{"formula": "intermetallic Fe2PtPd(110) slab", "sg": "#47", "case": "4.3-Å-thick slab", "xc": "LDA", "average DOS within approximately ±0.2 eV of the Fermi level [states/eV per atom]": 0.924, "spin polarization near the Fermi level [%]": -64.04, "highest spin moment of any atom [μB]": 3.025}
{"formula": "tantalum niobium phosphide (TaNb2P3)", "sg": "#9", "case": "(010)-oriented surface, 7.0-Å-thick slab", "xc": "PBEsol", "work function Φ [eV]": 4.21}